Computed values

Compound, Space group, Case, Method, Remark, Result
As3 Ga2 In4 Sb3, Pm, -, LDA, -, density of states within about 0.4 eV of the Fermi energy 0.083 states/eV per atom
Rh-In-Sn compound Rh2In2Sn, -, "(10-10)-cut slab, about 8 Å thick (on the ordered crystal's own axes), with Al for the outermost In", GGA-PBEsol, doubtful, density of states within about 0.2 eV of the Fermi energy 0.504 states/eV per atom
yttrium scandium iridium telluride (Y3Sc3IrTe2), P31m, -, r2SCAN+SOC, -, density of states within about 0.4 eV of the Fermi energy 0.911 states/eV per atom
Y-Zn-Al compound Y3Zn4Al7, C2/m, "Hg dopant on a Zn site (9-fold site), 1 in 12", BEEF-vdW, -, density of states within about 0.4 eV of the Fermi energy 0.368 states/eV per atom
lithium lanthanum silver phosphide (LiLaAg2P2), P-3m1, -, GGA-PBEsol, -, Voigt–Reuss–Hill shear modulus 37.65 GPa; aggregate Young's modulus Y (VRH) 98.87 GPa; second-order elastic constant C11 185.3 GPa; second-order elastic constant C12 60.06 GPa; second-order elastic constant C13 43.92 GPa; second-order elastic constant C33 138.2 GPa
Mo-Pd compound MoPd8, I4/mmm, -, rev-vdW-DF2, -, calculated E_gap 0.0 eV
lithium ruthenium bismuth oxide (LiRuBi2O6), P21/c, "neutral Bi antisite on the Li site, 40-atom cell, from the pure elements", GGA-PBEsol, not the ground state, E_form 2.8 eV
C3N, Cmmm, "P substituting for C (site 2 of 2), 1 in 24", PET-OMat-S+D3(BJ) (machine-learned potential), -, energy of substitution 3.1 eV
Pt-In compound Pt3In, P63/mmc, "neutral missing In atom, 24-atom cell, In-rich", GGA-PBEsol, -, E_form 3.3 eV
lanthanum platinum nitride (La2PtN2), I4/mmm, "C dopant on a N site, 1 in 10", r²SCAN, -, calculated highest occupied to lowest unoccupied eigenvalue gap 0.000 eV
Y-Nb-Al compound YNb2Al4, I4/mmm, "Ta dopant on a Nb site, 1 in 8", OFR2, -, density of states within about 0.4 eV of the Fermi energy 0.581 states/eV per atom
hafnium niobium vanadium carbide (HfNb2VC4), I4/mmm, -, optPBE-vdW, doubtful: it includes the strain energy of another functional's geometry, E_form -0.7 eV per atom
Ti-Ta-Nb compound Ti2Ta4Nb, P-1, "(010) face, 18.3 Å film", HSE, -, workfunction 4.0 eV
Ir-Co-Ga compound IrCoGa2, P4/mmm, -, GGA-PBEsol, -, unit-cell parameter a 2.947 angstrom; unit cell dimension c 5.817 angstrom
K2 Na1 O4 Sb1 (100), I-4, 15.3 Å film, OFR2, doubtful: it includes the strain energy of another functional's geometry, surface formation energy 0.4 J/m²
yttrium copper selenide (Y2CuSe), R-3m, "neutral missing Cu atom, 28-atom cell", HSE12s, -, density of states within about 0.4 eV of the Fermi energy 0.643 states/eV per atom
Mg-La-Y compound MgLa2Y, I-4m2, "(100) face, 9.9 Å film", r²SCAN, -, density of states within about 0.2 eV of the Fermi energy 1.469 states/eV per atom
Ru-Pd-Ga compound RuPdGa2, Fm-3m, "(110) face, 6.4 Å film", r2SCAN+SOC, -, calculated E_gap 0.0 eV
barium silver indium phosphide (BaAgInP2), C2/m, "(001) face, 9.1 Å film", GGA-PBEsol, -, calculated smallest valence-to-conduction band gap at the same k-point 0.456 eV
lithium magnesium nickel hydride (Li2MgNi3H9), P-3m1, -, SevenNet-0 (machine-learned potential), -, volume per atom 7 Å3/atom
S4 Se4 U1 Zr3, Pm, -, r²SCAN, -, volume per atom 20 Å3/atom
Sr-Ni-Ga-Sn compound Sr2Ni4Ga3Sn, C222, "Li dopant on a Ga site (4-fold site), 1 in 9", optB88-vdW, -, density of states within about 0.4 eV of the Fermi energy 0.608 states/eV per atom
Cu2 Se3 Si1 (100), Cmc21, 5.7 Å film, vdW-DF3-opt1, doubtful: it includes the strain energy of another functional's geometry, surface formation energy 0.4 J/m²
Mg-Cu-Al compound MgCu6Al, P-6m2, "neutral Mg antisite on the Cu site (site 2 of 2), 24-atom cell, from the pure elements", r²SCAN, -, E_form 0.5 eV